First-principles data

When N$_{\mathrm{i}}$ in ordered Sc$_{0.25}$Al$_{0.75}$N [Cm, #8] is calculated with r2SCAN, the N–host binding energy for a single guest atom is -3.11 eV, the effective volume of one added nitrogen atom is 11.5 Å3 and the M$_{tot}$(host cell + one N atom) − M$_{tot}$(host cell) is 1 μB.

When Ca2ZnSi2O7 [P-421m] is calculated with r2SCAN, the formation enthalpy is -3.00 eV atom⁻¹.

When Nb$_{4}$C$_{2}$P [Cmcm, #63] is calculated with r2SCAN, the crystallographic density D$_{x}$ is 7.54 g/cm^3, the decomposition energy (negative if stable) is 61 meV/atom, the cohesion energy is 7.08 eV atom⁻¹ and the electronic density of states at the Fermi level N(E$_{F}$) is 0.45 per eV per atom.

When Hf$_{3}$PtN [Cmcm, #63] is calculated with r2SCAN, the volume per atom is 16.4 Å3/atom.

We ran HSEsol on α-Y$_{2}$TiO$_{5}$ and found that its total magnetic moment per atom is 0.00 μB/atom.

We ran r2SCAN+U on the (110) surface of Mn$_{2}$TeO$_{6}$ [P4$_{2}$/mnm, #136] and found that its adsorption energy (E$_{ads}$) of OH is -0.14 eV.

We ran the study of doping limits (r2SCAN, against HSE06's band edges) on Ag2InGaS4 [I-4] and found that its n-type Fermi-level pinning position below the conduction band edge is 0.184 eV.

When MnGaAl$_{2}$ [I4/mmm, #139] is calculated with r2SCAN, the elastic shear modulus is 54 GPa and the Young's modulus is 135 GPa.

When Cs$_{2}$MgBr$_{4}$ [I4/mmm, #139] is calculated with r2SCAN, the crystallographic density D$_{x}$ is 3.90 g/cm^3, the decomposition energy (negative if stable) is 9 meV/atom and the cohesion energy is 3.13 eV atom⁻¹.

When the (321) surface of LaAu$_{4}$ [I4/mmm, #139] is calculated with r2SCAN, the surface energy σ is 0.86 J/m2.

We ran r2SCAN on neutral Va$_{\mathrm{Fe}}$ in Ba$_{4}$Fe$_{4}$O$_{11}$ [P1, #1] and found that its total magnetic moment difference (cell with one vacancy minus perfect cell) is 2 μB.

When Sr$_{3}$MgCd$_{3}$ [C2/m, #12] is calculated with r2SCAN+rVV10, the volume per atom is 33.1 Å3/atom.

When BiSeS$_{5}$ [P1, #1] is calculated with r2SCAN+rVV10, the self-trapped hole level depth is 0.63 eV and the hole self-trapping energy is 0.221 eV.

We ran r2SCAN+U on Ni$_{16}$GeSi$_{15}$O$_{48}$ [P1, #1] and found that its maximum local magnetic moment is 1.73 μB, its saturation magnetization is 0.00 T and its E(lowest non-FM order) − E(FM) is -1 meV per magnetic atom.

When Na$_{\mathrm{i}}$ in CrN$_{2}$ [P6$_{3}$/mmc, #194] is calculated with r2SCAN, the Na–host binding energy for a single guest atom is -8.01 eV, the intercalation voltage for one added Na atom is -8.01 V, the effective volume of one added sodium atom is 15.8 Å3 and the M$_{tot}$(host cell + one Na atom) − M$_{tot}$(host cell) is 1 μB.

We ran r2SCAN on TiGeSi [Cmcm, #63] and found that its average vacancy-set energy is 0.99 eV.

We ran r2SCAN on Mg$_{2}$Rh$_{3}$Sn [Cmmm, #65] and found that its total magnetic moment per atom is 0.00 μB/atom.

When ScTa$_{3}$O$_{9}$ [C2/c, #15] is calculated with r2SCAN+rVV10, the elastic shear modulus is 19 GPa and the Young's modulus is 48 GPa.

We ran r2SCAN on VSi$_{31}$O$_{64}$ [C2, #5] (remark: the magnetic order is undecided) and found that its maximum local magnetic moment is 0.74 μB and its saturation magnetization is 0.01 T.

When CaScPd$_{2}$ [P4/mmm, #123] is calculated with r2SCAN, the bulk modulus K is 79 GPa.

We ran r2SCAN+rVV10 on RhCd7Zn8Sn16Sb32 [P-4] and found that its total magnetic moment per atom is 0.00 μB/atom.

When the (021) surface of Sc$_{2}$Sn$_{2}$O$_{7}$ [Pmmn, #59] is calculated with r2SCAN+rVV10, the surface energy σ is 1.04 J/m2.

When Sc$_{7}$Au$_{2}$Te$_{2}$ [Imm2, #44] is calculated with r2SCAN, the ΔE for the lowest-energy site swap of two unlike atoms is 1.28 eV.

We ran r2SCAN on the (11$\bar{2}$2) surface of Zr$_{3}$Tc$_{2}$Tl [P$\bar{3}$m1, #164] and found that its surface energy σ is 1.84 J/m2.

We ran r2SCAN on Li$_{5}$Zn$_{2}$Ge$_{2}$ [P$\bar{3}$m1, #164] and found that its volume per atom is 14.2 Å3/atom.

We ran r2SCAN on LiIr [P$\bar{6}$m2, #187] and found that its bulk modulus K is 157 GPa.

When the (22$\bar{1}$) surface of Cu$_{2}$InTe$_{3}$ [Cc, #9] is calculated with r2SCAN+rVV10, the surface energy σ is 0.55 J/m2.

We ran derived from HSE06, and from the study of self-trapping (r2SCAN+rVV10, with the carrier's self-interaction removed), with any spin-orbit correction on Zn$_{3}$(AsO$_{4}$)$_{2}$ [P2$_{1}$/c, #14] and found that its calculated separation of the self-trapped hole level from the CBM (any SOC correction included in the gap) is 2.80 eV.

When MgZn2S3 [Cmc21] is calculated with r2SCAN+rVV10, the formation enthalpy is -1.19 eV atom⁻¹.

When Pu$_{3}$O$_{4}$Te [P4/mmm, #123] is calculated with r2SCAN, the formation enthalpy is -3.19 eV atom⁻¹.

We ran the study of adsorption in HSE06 (starting from r2SCAN's structures) on the (10-14) surface of HfTiC2 [R-3m] and found that its ΔE_H* (HSE06) is -0.74 eV, its ΔE_S* (HSE06) is -1.31 eV and its hydrogen adsorption energy minus sulfur adsorption energy with the HSE06 hybrid functional is 0.57 eV.

We ran r2SCAN+rVV10 on MgHg$_{2}$S$_{3}$ [Imm2, #44] and found that its total magnetic moment per atom is 0.00 μB/atom.